Computed values

DFT (r2SCAN) gives a Zr–H defect pair (Zr_Al–Hᵢ) in wurtzite AlN (P6₃mc) (Cs geometry, charge q = -1) a mean separation of the defect's hydrogen atom from 2 neighbouring aluminum atoms of 1.770 Å and a net μ_spin of 1 μ_B.